formula & space group & system & method & result \\
\hline
monoclinic HfO$_2$ & P2$_1$/c, monoclinic & Hf-site Cr, charge +1, spin 1/2, about C1 symmetry, nucleus: O with 1 Cr at 1.77 Å and 2 Hf at 2.15 to 2.19 Å, 1.77 Å from the atom with the most spin & HSE & isotropic part of the ¹⁷O hyperfine tensor 3.85 MHz; anisotropic part b of the ¹⁷O hyperfine interaction (A∥ = a$_{iso}$ + 2b) -12.4 MHz; C$_Q$(¹⁷O) -3.95 MHz; quadrupolar asymmetry parameter η$_Q$ 0.45; spin-up minus spin-down electron count in the atom's Voronoi cell 0.010 electrons; l = 0 projected spin population in the atom's PAW sphere -0.001 electrons \\
α-quartz SiO$_2$ & - & Si-site Au, charge +1, spin 1, about C1 symmetry, nucleus: O with 2 Si at 1.60 to 1.62 Å, 4.21 Å from the atom with the most spin & HSE & isotropic part of the ¹⁷O hyperfine tensor -0.36 MHz; anisotropic part b of the ¹⁷O hyperfine interaction (A∥ = a$_{iso}$ + 2b) -3.90 MHz; C$_Q$(¹⁷O) -4.76 MHz; quadrupolar asymmetry parameter η$_Q$ 0.54; spin-up minus spin-down electron count in the atom's Voronoi cell 0.042 electrons; integrated p spin density inside the atomic PAW sphere 0.038 electrons \\